Crystal, Symmetry, Functional, Remark, ΔEf [eV/atom]
W3Ru, "Pm-3n, no. 223", PBEsol, -, 0.09
AuGaSn, "F-43m, no. 216", PBEsol, -, -0.18
In3NSb2, "I-4m2, no. 119", PBEsol, -, 0.22
Ca4Pd4ZnHg, "C2/m, no. 12", r2SCAN, -, -0.70
LuTiNO2, "I212121, no. 24", r2SCAN, -, -2.92
PtGeS, "Pca21, no. 29", PBEsol, -, -0.68
Ba4LiZn, "P4/mmm, no. 123", PBEsol, -, -0.04
Sn2TeSe4S2, C2, PET-OMat-S+D3(BJ) (machine-learned potential), -, -0.30
TaNi4Al5, "P4/mmm, no. 123", mBEEF, doubtful: it includes the strain energy of another functional's geometry, -0.68
AgCd2InSe4, "I-42m, no. 121", HSE06, -, -0.66
WSn, "P6/mmm, no. 191", PBEsol, -, 0.35
Ba2SiF8, "C2/m, no. 12", HSE06, doubtful: it includes the strain energy of another functional's geometry, -3.76
LuZnPO, R-3m, r2SCAN+D3(BJ), -, -2.06
Mg3ZnO4, Pm-3m, PBEsol+D3, -, -2.49
Cs3AuBr2, "I4/mmm, no. 139", r2SCAN+rVV10, -, -1.53
AgInTe2O8, "C2/m, no. 12", rSCAN, doubtful: it includes the strain energy of another functional's geometry, -0.98
BiTaO4, "I41/a, no. 88", LDA, doubtful: it includes the strain energy of another functional's geometry, -2.54
CdMg4STe4, Imm2, r2SCAN+rVV10, -, -1.01
Sc3Ni2Ga, "P4/mmm, no. 123", WC, doubtful: it includes the strain energy of another functional's geometry, -0.56
TiAl2Si, I-4m2, HSE06, doubtful: it includes the strain energy of another functional's geometry, -0.44
PtNiSe4, C2/m, SCAN+rVV10, doubtful: it includes the strain energy of another functional's geometry, -0.40
Sc2AlN3, "Pmmm, no. 47", PBEsol, -, -1.74
MgCd3S2Te2, P3m1, HSE06, -, -0.75
ScTiInAl, "I4/mmm, no. 139", PET-OMat-S (machine-learned potential), -, -0.32
KNa2TlBr3Cl, "Pm, no. 6", HSE06, -, -1.62
GdAgGa2Al, "I-4m2, no. 119", r2SCAN, -, -0.50
V4Mo3W, "Fmmm, no. 69", RPA@r2SCAN, -, -0.08
Ag2InSn3, Fmm2, PET-OMat-S (machine-learned potential), -, -0.03
InAl4SbAs4, "Imm2, no. 44", MS-B86bl, -, -0.38
Pd6Cu2AgZn3, "P-1, no. 2", r2SCAN, -, -0.27
W4Ag, "I4/m, no. 87", r2SCAN, -, 0.52
TaNb5N3, "Cm, no. 8", r2SCAN, -, -1.05